Calculated properties

| Formula | Case | Functional | Remark | Result |
|---|---|---|---|---|
| unsupported 6-cation-layer HfO2 (001) slab cleaved from the monoclinic P21/c phase | 2×1 cell, bare, doped with 1 Al for Hf and 1 interstitial H per 53 Å² cell, dopants in the middle layers | one-shot HSE06 on r²SCAN+rVV10 orbitals and geometries | not checked against measurements | solution energy (corundum and H2O consumed, monoclinic HfO2 formed) 0.983 eV per Al |
| a free-standing (100) film of 6 cation layers cut from polar orthorhombic (Pca21) ZrO2 | polar axis c, 1×2 cell, bare, doped with 2 Al for Zr and 1 O vacancy per 51 Å² cell, dopants in the middle layers | one-shot HSE06 on r²SCAN+rVV10 orbitals and geometries | not checked against measurements; includes the doped film's leaving its phase | solution energy relative to corundum and monoclinic ZrO2 0.519 eV per Al |